{"compound": "C1 In2 N1 Zr4", "space_group": "No. 164", "method": "PBE", "DOS within ~0.2 eV of EF [states/eV per atom]": 0.342}
{"compound": "N2 V1 W1", "space_group": "No. 123", "method": "LDA", "DOS within ~0.2 eV of EF [states/eV per atom]": 0.804, "mean carrier speed at the Fermi energy [10⁵ m/s]": 4.218}
{"compound": "CdI2-type iron(II) bromide", "space_group": "No. 164", "method": "LDA", "DOS within ~0.2 eV of EF [states/eV per atom]": 1.008, "mean carrier speed at the Fermi energy [10⁵ m/s]": 1.107, "spin polarisation of the electronic states near the Fermi level [%]": -100, "maximum spin magnetic moment on a single atom [Bohr magnetons]": 3.338, "measured": "ordered moment = 4.2 μB (for Fe, 4.2 K)"}
{"compound": "Ba1 Bi1 Pd2 Sb1", "space_group": "No. 25", "system": "(001)-plane biaxial strain: -2.4%", "method": "WC", "DOS within ~0.2 eV of EF [states/eV per atom]": 0.545}